Compound & Theory & Remark & Valence offset (film less substrate) [eV] & Conduction offset (film less substrate) [eV] \\
\hline
Ba$_{4}$Sb$_{2}$O(001) on cubic C(100), fit 2 & r2SCAN+rVV10 with HSE06 band edges & - & 2.26 & -2.08 \\
SnSe$_{2}$(0001) on CuInS$_{2}$(101) & r2SCAN+rVV10 with HSE06 band edges & - & -0.382 & -0.301 \\
SrGd$_{2}$O$_{4}$(001) on BaSnO$_{3}$(110) & r2SCAN+rVV10 with HSE06 band edges & 4f levels left out & 1.12 & 3.63 \\
Pnma P2O5(100) on Pm-3m SrTiO3(110) & r2SCAN+rVV10 with HSE06 band edges & - & -1.96 & 2.31 \\
Bi$_{2}$OS$_{2}$(001) on Si(100), fit 3 & r2SCAN+rVV10 with HSE06 band edges & - & -0.893 & -1.07 \\
R-3m MgAl2Se4(0001) on R-3m RbLaO2(10-11), fit 2 & r2SCAN+rVV10 with HSE06 band edges & - & -0.483 & -3.27 \\
CdBr$_{2}$(0001) [4H polytype] on CuGaSe$_{2}$(101) & r2SCAN+rVV10 with HSE06 band edges & - & -2.30 & 0.222 \\
P-4m2 InGaP2(100) [zincblende (110)] on P4/nmm BiOI(001), fit 2 & r2SCAN+rVV10 with HSE06 band edges & - & 1.81 & 1.58 \\
SiGe(110) on Ga$_{2}$Te$_{5}$(101) & r2SCAN+rVV10 with HSE06 band edges & - & 0.772 & 0.285 \\
SnS$_{2}$(0001) on hexagonal Si$_{3}$N$_{4}$(0001) & r2SCAN+rVV10 with HSE06 band edges & - & -1.28 & -4.79 \\
RuAl$_{2}$(001) on BaGeF$_{6}$(11$\bar{2}$0) & r2SCAN+rVV10 with HSE06 band edges & - & 6.83 & -1.13 \\
SrTa$_{4}$O$_{11}$(11$\bar{2}$0) on KPrO$_{2}$(0001) & r2SCAN+rVV10 with HSE06 band edges & 4f levels left out & -1.23 & -1.34 \\
KF(100) on Ba$_{2}$ZrS$_{4}$(001) & r2SCAN+rVV10 with HSE06 band edges & - & -4.28 & 2.76 \\
MgF$_{2}$(101) on SnO$_{2}$(101), fit 2 & r2SCAN+rVV10 with HSE06 band edges & - & -2.65 & 4.13 \\
RuSe$_{2}$(100) on MgAl$_{2}$O$_{4}$(100) & r2SCAN+rVV10 with HSE06 band edges & - & 3.02 & -3.03 \\
Ca$_{2}$ZnN$_{2}$(001) on AgYTe$_{2}$(001) & r2SCAN+rVV10 with HSE06 band edges & - & 0.112 & 0.274 \\